Calculated properties

At the LAK level, orthorhombic CaSnSeTe in Pmm2 (on the lattice of SrSnSeTe) shows a calculated smallest direct gap of 0.866 eV.